HISS + one-dimensional multiphonon theory with HSE06 coupling gives Se_O in baddeleyite (zirconia) (on the O site with 3 Zr neighbours at a mean 2.09 Å, net spin 1 μB at charge +3 and 0 μB at charge +2) (remark: it has rearranged away from the named sites; one charge is never the lowest (negative U); the host also self-traps holes; the repulsion is overstated; depends on where the coupling is taken; such values missed their lab check badly, and real capture can be far faster) a direct multiphonon capture cross-section at 300 K (hole capture at charge +2) of 2.7e-21 cm². r²SCAN + one-dimensional multiphonon theory with HSE06 coupling gives the (V_O–N_O) defect complex in alpha-alumina [R-3c] (net spin 0 μB at charge +1 and 1 μB at charge 0) (remark: from an extrapolated curve; other routes probably dominate; such values missed their lab check badly, and real capture can be far faster) a direct multiphonon capture cross-section at 300 K (electron capture at charge +1) of 1.3e-20 cm². HISS + one-dimensional multiphonon theory with HSE06 coupling gives the (O_i–Al_Si) defect complex in c-silicon (net spin 1 μB at charge 0 and 0 μB at charge -1) (remark: one charge is never the lowest (negative U); from an extrapolated curve; near or past the s-wave limit, so it only shows fast capture; such values missed their lab check badly, and real capture can be far faster) a direct multiphonon capture cross-section at 300 K (hole capture at charge -1) of 6.7e-13 cm². HSE06 + one-dimensional multiphonon theory gives the (F_i–Si_C) defect complex in 4H-silicon carbide [P6_3mc] (on the hexagonal site of C, net spin 0 μB at charge +1 and 1 μB at charge 0, in a metastable form at charge +1) (remark: one charge is never the lowest (negative U); the carrier changes its orbital on the way; one vibration describes it poorly; such values missed their lab check badly, and real capture can be far faster) a direct multiphonon capture cross-section at 300 K (hole capture at charge 0) of 3.2e-16 cm², a direct multiphonon capture cross-section at 150 K (hole capture at charge 0) of 3.2e-16 cm², a direct multiphonon capture cross-section at 450 K (hole capture at charge 0) of 3.7e-16 cm², a direct multiphonon capture coefficient at 300 K (hole capture at charge 0) of 2.9e-09 cm³/s and an activation energy of the capture cross-section near 300 K (hole capture at charge 0) of 0.01 eV. DD-r²SCAN + one-dimensional multiphonon theory with HSE06 coupling predicts that Ni_Ti in anatase titanium dioxide (net spin 0 μB at charge 0 and 1 μB at charge -1) (remark: the same atoms are lower as another defect; the host also self-traps holes; other routes probably dominate; such values missed their lab check badly, and real capture can be far faster) has a direct multiphonon capture cross-section at 300 K (hole capture at charge -1) of 1.2e-17 cm². HSE06 + one-dimensional multiphonon theory predicts that Sc on Hf's site next to interstitial Cu in monoclinic HfO2 [P21/c] (net spin 1 μB at charge -1 and 0 μB at charge -2) (remark: one charge is never the lowest (negative U); such values missed their lab check badly, and real capture can be far faster) has a direct multiphonon capture cross-section at 300 K (electron capture at charge -1) of 2.1e-16 cm², a direct multiphonon capture cross-section at 150 K (electron capture at charge -1) of 6e-17 cm², a direct multiphonon capture cross-section at 450 K (electron capture at charge -1) of 3.3e-16 cm², a direct multiphonon capture coefficient at 300 K (electron capture at charge -1) of 1.9e-09 cm³/s and an activation energy of the capture cross-section near 300 K (electron capture at charge -1) of 0.04 eV. r²SCAN + one-dimensional multiphonon theory with HSE06 coupling gives Be on Ga's site next to a vacancy of Ga in wurtzite GaN [P63mc] (net spin 2 μB at charge +2 and 1 μB at charge +1) (remark: the same atoms are lower as another defect; from an extrapolated curve; such values missed their lab check badly, and real capture can be far faster) a direct multiphonon capture cross-section at 300 K (hole capture at charge +1) of 8.1e-20 cm². HISS + one-dimensional multiphonon theory with HSE06 coupling predicts that Si on Al's site next to a vacancy of Al in wurtzite AlN [P63mc] (net spin 3 μB at charge +1 and 2 μB at charge 0) (remark: the spin is unsure; from an extrapolated curve; such values missed their lab check badly, and real capture can be far faster) has a direct multiphonon capture cross-section at 300 K (hole capture at charge 0) of 5.8e-18 cm². DD-r²SCAN + one-dimensional multiphonon theory with HSE06 coupling gives the (H_i–Mg_Hf) defect complex in HZO [Pc] (net spin 1 μB at charge +2 and 0 μB at charge +1, in a metastable form at charge +1) (remark: the host also self-traps holes; from an extrapolated curve; such values missed their lab check badly, and real capture can be far faster) a direct multiphonon capture cross-section at 300 K (hole capture at charge +1) of 1.2e-16 cm².